DFT results

| formula | system | functional | remark | isotropic ²⁷Al hyperfine coupling a [MHz] | axial ²⁷Al hyperfine coupling b (A∥ = a + 2b) [MHz] |
|---|---|---|---|---|---|
| Al1 N1 | Li incorporated on the Al sublattice paired with Ca incorporated on the Al sublattice, charge 0, spin 1/2, about C1 symmetry, nucleus: Al with 4 N at 1.84 to 1.99 Å, 1.99 Å from the atom with the most spin | hybrid DFT (HSE06) | the isotropic part lacks core polarization | -4.82 | 1.88 |
| α-Al2O3 | Zn incorporated on the Al sublattice paired with Cl incorporated on the O sublattice, charge +1, spin 1/2, about C1 symmetry, nucleus: Al with 6 O at 1.85 to 1.96 Å, 1.96 Å from the atom with the most spin | r2SCAN on HSE06 geometries | the isotropic part lacks core polarization | -14.5 | 0.74 |